* hydroxylated monoclinic HfO2(001), with 7.6 bridging OH per nm², Cl atom (bonded to B, and to Hf of the surface) of intact adsorbed BCl3, coverage 0.95 per nm²: r2SCAN+rVV10 bond length Cl-B 1.97 Å, bond length Cl-Hf (to the surface) 2.73 Å, height above the adsorbate-free surface's top heavy atom 1.5 Å